Computed values

Crystal & Symmetry & System & Method & Remark & Substitution energy E_sub [eV] \\
\hline
Zn₂Li₂PAs & R3m & C on the P site (C_{P}), +1.2% (0001) biaxial strain ({111} of the parent cubic lattice), 1 out of 4 replaced & PBE+D3 & doubtful: it includes the strain energy of another functional's geometry & 3.8 \\